We ran PBEsol on rhombohedral SnInNi3Se2 [R-3m, no. 166] and found that its rise of the phonon-limited resistivity with temperature at 300 K is 0.36 % per K.
When rhombohedral TaHg6Te4F9 [R3, no. 146] is calculated with r2SCAN, the volume is 31 Å³/atom.
We ran linear response in PBEsol on NaCaPt2P2 [Imm2] and found that its electron-phonon coupling λ is 0.80.
We ran r2SCAN+rVV10 on orthorhombic CuMgGe [Pnma, no. 62] and found that its net magnetic moment is 0.0 μB/atom.
When AgNb2S4 [P3m1] is calculated with r2SCAN, the width of the clear window above the lowest plasmon is 0.35 eV, the width of the hyperbolic range of photon energy is 0.42 eV, the chroma C* is 8, the lightness L* is 65, the redness a* is 0.00 and the yellowness b* is -8.
When trigonal Al4GaNi3Si [P3m1, no. 156] is calculated with r2SCAN, the net magnetic moment is 0.0 μB/atom.
When omeiite (OsAs2) [Pnnm, no. 58] is calculated with r2SCAN, the electronic permittivity by r2SCAN is 17.89.
When orthorhombic AgCa3Li2Sb3 [Amm2, no. 38] is calculated with r2SCAN, the mean electron effective mass is 0.37 m_e.
When Cs2RbBiF6 [P21/c] is calculated with r2SCAN, the density is 4.80 g/cm³, the energy above competing phases is -5 meV/atom and the cohesive energy is 3.81 eV/atom.
We ran r2SCAN+rVV10 on tetragonal NHF6 [I-42m, no. 121] and found that its volume is 13 Å³/atom.
When cubic Co3Pa3Sb4 [I-43d, no. 220] is calculated with r2SCAN, from the elastic constants, the longitudinal sound speed of a polycrystal is 4.57 km/s, the shear sound speed of a polycrystal is 2.52 km/s and the Debye temperature from the elastic constants is 306 K.
When Sr3Ga2Se6 [C2/c] is calculated with r2SCAN+rVV10, the density is 4.80 g/cm³, the energy above competing phases is 66 meV/atom and the cohesive energy is 4.14 eV/atom.
When tetragonal AlNaO2 [I-42d, no. 122] is calculated with evGW0 from r2SCAN, the least direct gap by evGW0 is 8.17 eV.
When β-GaSe is calculated with r2SCAN, of the electrons alone, at long wavelengths, the birefringence is 0.343 and the refractive index is 2.605. When GaSe (phase not stated) is measured, the size of the birefringence is 0.35 (single crystal, approximate) and the refractive index is 3 (at 514 nm, coarsely rounded value).
We ran r2SCAN on Pt4PbSb3 [Imm2] and found that its spread of the superconducting gap over the Fermi surface in r2SCAN is 64 %, its coherence length without defects in r2SCAN is 495 nm, its London penetration depth without defects in r2SCAN is 48 nm, its product of λ and the phonons' mean square energy is 59 meV² and its logarithmic mean energy of the phonons that couple in r2SCAN is 7.9 meV.
When monoclinic InBaKBr4 [Cc, no. 9] is calculated with r2SCAN+rVV10, the volume is 33 Å³/atom.